DFT results

Calculations on an ultrathin sheet of NbCo2Te3 (space group P2_1/m) (2 ML) with r2SCAN+rVV10 (remark: doubtful: differences from other cells or methods may come from unequal k-meshes, smearings or other settings) yield a near-EF spin polarization of -39.55 %. Calculations on the (10-11) surface plane of Ta3In2Se6 (space group R32) (d_slab = 5.0 Å) with DFT-PBEsol yield a near-Fermi-level density of states (DOS, window half-width ≈ 0.2 eV) of 0.370 states/eV per atom. Calculations on the (11-20) surface plane of Li2Ba2PSb (space group P-6m2) (d_slab = 4.7 Å) with DFT-HSE06 yield a surface energy γ of 0.51 J/m^2. Calculations on the (010) surface plane of Zr3C2O (space group C2/m) (d_slab = 9.8 Å) with DFT-r2SCAN yield a WF of 2.62 eV.